DFT results

## AsIn₃P₂ in No. 164, +0.5% axial strain in the [0001] direction
GGA-PBEsol results
calculated VBM–CBM gap: 0.0 eV

## Mg₃Se₃TeZn in No. 6, lattice parameters set to Cd₃ZnSe₃Te values
r2SCAN+SOC results
calculated VBM–CBM gap: 2.2 eV

## NaAlS2 in I-4m2
GGA-PBEsol results
calculated VBM–CBM gap: 2.4 eV

## Te4Sb3AsCl4 in Cm, -3% biaxial strain in the (001) plane
HLE17 results
calculated VBM–CBM gap: 1.0 eV

## LaLuCu2O2S2 in P4mm
HSE06 hybrid DFT results
calculated VBM–CBM gap: 2.4 eV

## Li2Ga in Cmcm, +2% uniaxial strain along [010]
DFT-LDA results
calculated VBM–CBM gap: 0.0 eV

## F₆Na₂Pd in No. 164
DD-r2SCANH results
calculated VBM–CBM gap: 6.9 eV

## FNPbSnSr₆ in No. 216
B3LYP results
calculated VBM–CBM gap: 0.8 eV